Calculated properties

## (001)-oriented Rb7LiHf22Te48 surface (No. 1)
r²SCAN+rVV10 results
surface energy: 0.2 J/m²

## (210)-oriented Ba2TiSnO6 surface (No. 225), alternative termination
r²SCAN results
remark: may be polar
surface energy: 1.5 J/m²